First-principles data

tetragonal Al1 In1 Se4 Tl2(100) surface [I-42m, #121], 8.0-Å-thick slab | r2SCAN | theoretical band gap 1.38 eV
monoclinic Cu7 In1 O4 [C2/m, #12], neutral vacancy on the copper sublattice (site 3 of 4), 24-atom supercell | PBE | mean outward shift of the defect site's first shell of neighbours 0.140 Å | largest shift of a host atom 0.176 Å
trigonal Re2 W1 [P-3m1, #164], neutral hydrogen interstitial, 24-atom supercell | PBEsol | density of states within about 0.4 eV of the Fermi level 0.821 states/eV per atom
orthorhombic Br3 Cs2 I1 Pt1 [Amm2, #38], selenium at the iodine position, 1-in-4 replacement | r2SCANh (remark: doubtful) | theoretical widest gap near the Fermi level 1.247 eV
SnGe3Si4C8 [R3m] | PBEsol | hole mass (harmonic mean over directions) 0.458 m_e | energy of mixing from SnSiC2 and GeSiC2 in the R3m structure 15.47 meV/atom
trigonal Ge2 Sb1 Sc1 Se5 [P3m1, #156] | rev-vdW-DF2 | volume 24.1 Å³/atom
hexagonal Cr1 Mo3 N4 [P-6m2, #187], neutral hydrogen interstitial, 32-atom cell, μ<sub>i</sub> = μ<sub>i</sub>(pure element) | r2SCAN | formation energy 1.60 eV
monoclinic As1 Br1 W1 [Pm, #6], 2D sheet, number of layers: 2 | rev-vdW-DF2 (remark: doubtful) | work function 5.21 eV
Cl1 Li1, slab model of the (10-10) surface, film thickness ~14 Å | revPBE+D3(BJ) | ionization energy 7.09 eV
orthorhombic tridymite (SiO2) [C2221], (110) surface, 4.4 Å film | PBEsol | electron affinity 2.82 eV; vs observed: SiO2 (amorphous): electron affinity = 0.9 eV (300 K, approximate)
Co3Ge2SeS [R3m] | PET-OMat-S (machine-learned potential) | bulk modulus 100 GPa
In6N5As [R3] | PBE (remark: doubtful: it includes the strain energy of another functional's geometry) | formation energy 0.05 eV/atom
orthorhombic BaCl<sub>2</sub> [Pnma, #62], neutral vacancy on the barium sublattice, 24-atom supercell | HSE06@PBE | theoretical gap between filled and empty levels 3.571 eV
orthorhombic O4 Ti1 V1(100) surface [Cmmm, #65], 12.9-Å-thick slab | PBEsol | theoretical band gap 0.00 eV
orthorhombic As1 Cd1 P1 Sn1 [I2<sub>1</sub>2<sub>1</sub>2<sub>1</sub>, #24] | r2SCAN | highest zone-centre vibration of the computed cell 323.7 cm⁻¹ | energy of mixing from CdSnAs2 and CdSnP2 in the I-42d structure 4.275 meV/atom
trigonal Mg3 N6 Si2 Sn1 [P31m, #157] | PBE+D3 | formation energy -0.88 eV/atom